{"formula": "MgIr2O6", "sg": "P42/mnm", "xc": "DFT-PBEsol", "electronic DOS in a window of about ±0.4 eV centered on the Fermi energy [states/eV per atom]": 0.514}
{"formula": "BaCeMn2O6", "sg": "P4/mmm", "xc": "optB86b-vdW+SOC", "calculated E_g [eV]": 0.0}
{"formula": "Cd2Sn2ZnSe5", "sg": "R3m", "case": "at 1.5 GPa", "xc": "DFT (r2SCAN)", "electronic DOS in a window of about ±0.2 eV centered on the Fermi energy [states/eV per atom]": 0.076}
{"formula": "AgP2VS6", "sg": "P2/c", "xc": "r2SCAN+D3(BJ)", "enthalpy of formation [eV/atom]": -0.6}
{"formula": "C6H3F3", "sg": "C2/c", "xc": "HSE06+D3(BJ)", "calculated E_g [eV]": 5.5}
{"formula": "SnVPt2Se8", "sg": "P2/m", "xc": "rVV10", "electronic DOS in a window of about ±0.4 eV centered on the Fermi energy [states/eV per atom]": 0.389, "spin polarisation near the Fermi level [%]": 45.05, "Voigt–Reuss–Hill shear modulus [GPa]": 21.57, "Young's modulus (Voigt–Reuss–Hill average) [GPa]": 55.90, "largest local magnetic moment (spin contribution) [Bohr magnetons]": 1.438, "Poisson's ratio from the Hill-averaged bulk and shear moduli": 0.296}
{"formula": "Zr2TiMg3", "sg": "P4/mmm", "xc": "DFT-PBEsol", "electronic DOS in a window of about ±0.2 eV centered on the Fermi energy [states/eV per atom]": 0.700, "Voigt–Reuss–Hill shear modulus [GPa]": 29.79, "Young's modulus (Voigt–Reuss–Hill average) [GPa]": 78.88, "elastic modulus C11 [GPa]": 87.17, "elastic modulus C12 [GPa]": 67.49, "elastic modulus C13 [GPa]": 70.32}
{"formula": "Au3TaS3Te", "sg": "R3m", "xc": "DFT-PBEsol", "directionally averaged hole effective mass (harmonic mean) [m_e]": 0.447, "Voigt–Reuss–Hill shear modulus [GPa]": 20.11, "Young's modulus (Voigt–Reuss–Hill average) [GPa]": 51.33, "elastic modulus C11 [GPa]": 69.42, "elastic modulus C12 [GPa]": 25.13}
{"formula": "SrZrF6", "sg": "Fm-3m", "xc": "PET-OMat-S (machine-learned potential)", "lowest zone-center optical phonon frequency (negative if imaginary) [cm-1]": 26.57}
{"formula": "Ga2Te3", "sg": "Imm2", "xc": "hybrid DFT (HSE06)", "V/N [A^3/atom]": 32}
{"formula": "stannite Cu2ZnSiTe4", "case": "-1.5% (110) biaxial strain", "xc": "DFT (r2SCAN)", "V/N [A^3/atom]": 26}
{"formula": "RbCuGaF6", "sg": "P312", "xc": "hybrid DFT (HSE06)", "magnetic moment per atom [μ_B/atom]": 0.1}
{"formula": "BeNaAgSiSe4", "sg": "C2", "xc": "SOGGA", "calculated E_g [eV]": 1.0}
{"formula": "gamma-TiAl", "sg": "P4/mmm", "case": "+3% shear strain between [110] and [001]", "xc": "EAM (force field)", "E_strain [meV atom⁻¹]": 4.339, "shear stress [GPa]": 2.771}
{"formula": "ReVS2Se2", "sg": "P-6m2", "xc": "r2SCAN+rVV10", "remark": "doubtful: it includes the strain energy of another functional's geometry", "enthalpy of formation [eV/atom]": -0.6}
{"formula": "AgSbS16F6", "sg": "C2/c", "xc": "HSE06+D3(BJ)", "remark": "doubtful", "directionally averaged hole effective mass (harmonic mean) [m_e]": 2.850}